Computed values

Within optB88-vdW, orthorhombic WAl₂ (space group Cmmm) is found to have a DOS within ~0.2 eV of E_F of 0.566 states/eV per atom.
Within r2SCAN, orthorhombic LaTh₃Zn₂(1 1 0) surface (space group Fmm2) (4.8 Å thin film) (remark: doubtful) is found to have a DOS within ~0.2 eV of E_F of 1.354 states/eV per atom.
Heusler TiCo₂Sn(1 1 0) surface (4.2 Å thin film) was studied in LDA, where its DOS within ~0.2 eV of E_F equals 1.044 states/eV per atom and its maximum site-projected spin moment equals 0.000 μB.
tetragonal LaPd₂Ge₂(1 0 0) surface (space group I4/mmm) (4.4 Å thin film) was studied in r2SCAN, where its DOS within ~0.2 eV of E_F equals 0.757 states/eV per atom.
hexagonal Cu₃Sn(0001) surface (space group P6₃/mmc) (8.5 Å thin film) was studied in LDA, where its DOS within ~0.2 eV of E_F equals 0.280 states/eV per atom.
Within PBE+D3(BJ), tetragonal Ag₂CuIn(1 0 0) surface (space group I4̄m2) (6.1 Å thin film) (remark: doubtful) is found to have a DOS within ~0.2 eV of E_F of 0.318 states/eV per atom.
NaMoO2 (space group R-3m) was studied in r2SCAN, where its DOS within ~0.2 eV of E_F equals 0.256 states/eV per atom and its average Fermi velocity equals 6.533 10⁵ m/s.
Within AM05, rhombohedral ferric oxide (Fe₂O₃) (space group R3̄c) is found to have a DOS within ~0.2 eV of E_F of 0.849 states/eV per atom, a spin polarization P close to the Fermi level of -90.76 % and a maximum site-projected spin moment of 0.943 μB. Experiment gives it an ordered moment of 5 μB (α, corundum, for Fe, approximate, neutron diffraction).